Q: What does LDA give for MoTi3 (space group P4/nmm) (remark: doubtful)?
A: The average DOS within approximately ±0.2 eV of the Fermi level is 1.770 states/eV per atom.

Q: What does PET-OMAD-S (machine-learned potential) give for Zn4HfAg (space group P6/mmm) (remark: without LO-TO splitting)?
A: The highest Γ-point phonon frequency is 230 cm-1.

Q: What does PBEsol give for ZnCuPtHf (space group F-43m)?
A: The average DOS within approximately ±0.2 eV of the Fermi level is 0.547 states/eV per atom, the mean Fermi velocity ⟨vF⟩ is 4.900 10⁵ m/s, the isotropic shear modulus μ (Hill approximation) is 22.72 GPa, the Young's modulus (Voigt–Reuss–Hill average) is 65.26 GPa, the elastic stiffness coefficient c11 is 183.4 GPa and the elastic stiffness coefficient c12 is 164.5 GPa.

Task: estimate the DD-r²SCANH result for Al2Ga3TlP6 (space group P3m1).
Answer: theoretical direct band gap 1.463 eV

Task: estimate the r2SCAN result for LiYLuF7 (space group Amm2).
Answer: calculated density 4.082 g/cc, mean NN distance 2.120 Å, cell parameter a 4.250 Å, cell length b 6.890 Å, c-axis lattice parameter 11.22 Å and avg. NN distance at the Li site (10 neighbors) 2.949 Å

Task: estimate the PBEsol result for Li2AlGaI8 (space group C2) (-1.5% uniaxial strain along [001]).
Answer: E_strained − E_unstrained 0.147 meV atom⁻¹ and uniaxial stress (tension positive) -0.082 GPa

Q: What does LDA give for PtGeSi (space group F-43m)?
A: The average DOS within approximately ±0.2 eV of the Fermi level is 0.411 states/eV per atom and the mean Fermi velocity ⟨vF⟩ is 8.751 10⁵ m/s.

Q: What does PBEsol give for Ga2GeS (space group I-42d)?
A: The V/N is 21.9 A^3/atom.

Q: What does r2SCAN give for CuPN2 (space group I-42d) (-3.6% uniaxial strain along [001], other dimensions held)?
A: The static k value is 10.0.

Task: estimate the PBEsol result for Ti3Cu4 (space group I4/mmm) (+2% biaxial strain in the (001) plane, other dimensions held).
Answer: theoretical VBM–CBM gap 0.00 eV

Q: What does r2SCAN give for Pd3Si (space group Pm-3m) (remark: without LO-TO splitting)?
A: The highest Γ-point phonon frequency is 242 cm-1.

Q: What does HISS give for CuW7 (space group C2/m)?
A: The average DOS within approximately ±0.2 eV of the Fermi level is 0.292 states/eV per atom.

Q: What does SevenNet-l3i5 (machine-learned potential) give for Ni3Cu (space group Fmmm)?
A: The V/N is 11.0 A^3/atom.

Task: estimate the PBEsol result for CsCu3S2 (space group C2/m) (remark: without LO-TO splitting).
Answer: highest Γ-point phonon frequency 326 cm-1

Task: estimate the LDA result for VCo (space group Pm-3m) (remark: without LO-TO splitting).
Answer: highest Γ-point phonon frequency 207 cm-1

Q: What does MS2 give for Ga2CuAgS2Te2 (space group C2)?
A: The theoretical VBM–CBM gap is 0.59 eV.

Task: estimate the r²SCAN+D3(BJ) result for ordered RbAgSe0.5Te0.5 (space group P-6m2) (remark: doubtful: it includes the strain energy of another functional's geometry).
Answer: formation energy per atom -0.76 eV per atom

Task: estimate the r2SCAN result for PbMg2GeSb4 (space group I-4) (remark: without LO-TO splitting).
Answer: highest Γ-point phonon frequency 266 cm-1

Q: What does PBEsol give for Cu2AgAsTe4 (space group I-42m) (-1.6% isotropic strain within the (001) plane) (remark: without LO-TO splitting)?
A: The highest Γ-point phonon frequency is 196 cm-1.

Task: estimate the AM05 result for Mg3Cu2Ag3 (space group P-62m).
Answer: average DOS within approximately ±0.2 eV of the Fermi level 0.324 states/eV per atom

Q: What does PBEsol give for L12 Ir3Ta (at 2 GPa)?
A: The lowest optical phonon frequency at Γ (imaginary shown as negative) is 132.4 cm-1.

Q: What does WC give for NiCu (space group R-3m)?
A: The average DOS within approximately ±0.2 eV of the Fermi level is 1.117 states/eV per atom, the mean Fermi velocity ⟨vF⟩ is 2.675 10⁵ m/s, the spin polarization ratio near the Fermi energy is -59.46 % and the largest atomic spin magnetic moment is 0.427 μ_B.

Task: estimate the r2SCAN result for GaW3 (space group Pm-3n).
Answer: calculated density 16.79 g/cc, mean NN distance 2.559 Å, cell parameter a 4.972 Å and avg. NN distance at the Ga site (12 neighbors) 2.779 Å

Q: What does r²SCAN+rVV10 give for WOF3 (space group Cmcm) (+1.6% isotropic strain within the (100) plane) (remark: doubtful: two programs disagree under rVV10)?
A: The cell parameter a is 8.088 Å.